Computed values

compound & symmetry & system & functional & remark & result \\
\hline
orthorhombic Ca$_{2}$BiTlS$_{5}$ & Cmc2$_{1}$, no. 36 & at p = 6 GPa & r2SCAN & - & mean electron effective mass 0.18 electron masses \\
orthorhombic ordered Cd$_{0.5}$Zn$_{0.5}$Se$_{0.875}$Te$_{0.125}$ & Pmm2, no. 25 & shear strain of +1.5% between the [001] and [100] directions & Stillinger-Weber (force field) & - & energy relative to the unstrained cell 0.586 meV/atom; shear stress 0.480 GPa \\
monoclinic ordered Mg$_{0.25}$Cd$_{0.75}$Se & C2/m, no. 12 & +1% [100] uniaxial strain & PBEsol & - & density of states within about 0.2 eV of the Fermi level 0.144 states/eV per atom; energy relative to the unstrained cell 0.491 meV/atom; uniaxial stress, positive in tension 0.812 GPa \\
Li2Ba2AsBi & P-6m2 & - & WC & doubtful: it includes the strain energy of another functional's geometry & formation energy -0.9 eV per atom \\
rhombohedral InCuS & R$\bar{3}$m, no. 166 & - & r2SCAN & - & formation energy -0.1 eV per atom \\
rhombohedral Ca$_{2}$MgRhO$_{6}$ & R$\bar{3}$, no. 148 & biaxial ε$_{∥}$ = -3.6%, (0001) plane & PBEsol+DMFT & not the ground state & largest lasting moment of a d shell in the paramagnet 1.180 μB; largest instantaneous moment of a d shell 1.876 μB \\
Ca2InAgTe4 & P2/m & - & PET-MAD-S 1.6 (machine-learned potential) & - & bulk modulus 42 GPa \\
orthorhombic Fr$_{3}$CsBrCl$_{3}$ & Amm2, no. 38 & - & mBEEF & - & onset of strong absorption (10 per μm) 5.945 eV; reflectance at 589 nm 5.330 %; refractive index at 589 nm 1.600; extinction coefficient at 589 nm 0.000; refractive index at 193 nm 1.947; extinction coefficient at 193 nm 0.245 \\
Cs2IrCl2Br4 & I4/mmm & - & PBEsol & - & net magnetic moment 0.1 μB per atom \\
orthorhombic Li$_{2}$Si$_{3}$O$_{7}$ & Pbcm, no. 57 & +1.6% [100] uniaxial strain & r2SCAN+rVV10 & - & energy relative to the unstrained cell 0.831 meV/atom; uniaxial stress, positive in tension 1.425 GPa \\
orthorhombic LiAlHf$_{2}$O$_{6}$ & Pmm2, no. 25 & cell parameters taken from LiAlTi$_{2}$O$_{6}$ & PBEsol & - & hole mass (harmonic mean over directions) 3.113 m_e \\
orthorhombic Ti$_{3}$WAlCo & Amm2, no. 38 & - & EAM (force field) & - & shear modulus (Hill average) 35.17 GPa; Young's modulus (Hill average) 96.56 GPa; Poisson's ratio (Hill average) 0.373; longitudinal speed of sound in a polycrystal 4.980 km/s; transverse speed of sound in a polycrystal 2.244 km/s; elastic Debye temperature 296.7 K \\